DFT results

| Formula | Space group | Case | Theory | Result |
|---|---|---|---|---|
| La2Fe2Al2C | C2/m | - | HSE06 | volume 19.0 Å³ per atom |
| Pd$_3$Cu$_2$ | R$\bar{3}$m | 8 GPa | HISS | density of states within about 0.2 eV of the Fermi level 0.412 states/eV per atom |